DFT results

[PBEsol] MnPtCuAl in F-43m, moments at tetrahedral angles: mean NN distance = 2.596 Å
[HISS] TaCo4Al5 in P4/mmm, +0.5% biaxial strain in the (001) plane: DOS within ~0.2 eV of E_F = 0.227 states/eV per atom
[r2SCAN] SrCu4Sn2 in I4/mcm: volume = 18.5 Å³/atom
[HSE06] NiAl2 in Fm-3m, fixed PdAl2 cell: DOS within ~0.2 eV of E_F = 0.367 states/eV per atom, maximum spin magnetic moment on a single atom = 0.000 Bohr magnetons
[PBEsol] AuSnBi in Cm: DOS within ~0.2 eV of E_F = 0.344 states/eV per atom, ⟨v_F⟩ = 7.465 10⁵ m/s
[SevenNet-0 (machine-learned potential)] SmAuGe in Cmc21, (0001)-plane biaxial strain: -1%: volume = 22.3 Å³/atom
[PBEsol] Tl3AsS3 in R3m, (0001)-plane biaxial strain: -0.8% (remark: doubtful): static ε_r = 25.6
[PBEsol] Sr6In2O in Fm-3m, uniaxial strain ε = -0.5% along [111]: DOS within ~0.2 eV of E_F = 1.212 states/eV per atom, strain energy per atom = 0.126 meV atom⁻¹, tension-positive uniaxial stress = -0.260 GPa
[N12] Sc5Ir6Al in Immm: volume = 15.7 Å³/atom
[TPSS] LiSbO2 in P4/nmm: electron effective mass m* = 0.27 m_e
[TASK] ordered RbAl0.5Ga0.5S2 in C2 (remark: doubtful: the cell may not be fully relaxed): electron effective mass m* = 2.22 m_e
[PBEsol] Ag5Se2Cl in C2/m, (001)-plane biaxial strain: +0.8% (remark: doubtful: it relaxed to a cell whose proportions differ from the given one's by over 8%): hole effective mass m_h* harmonically averaged over directions = 0.573 m_e, strain energy per atom = 0.676 meV atom⁻¹, average of the two in-plane principal stresses (tension taken as positive) = 0.693 GPa
[PBEsol] CoPtPdSi3 in P4mm, at a pressure of 15 GPa: DOS within ~0.2 eV of E_F = 0.475 states/eV per atom
[r2SCAN+rVV10] Nb3Se2Te4 in P-6m2: heat of formation = -0.64 eV per atom
[MS0] Ca2Ni3P in R-3m: DOS within ~0.2 eV of E_F = 0.537 states/eV per atom
[r2SCAN] MnPd4Cu3Ni in Fmm2, at a pressure of 4 GPa: DOS within ~0.2 eV of E_F = 0.450 states/eV per atom, spin polarisation in the vicinity of the Fermi level = -35.42 %, maximum spin magnetic moment on a single atom = 3.977 Bohr magnetons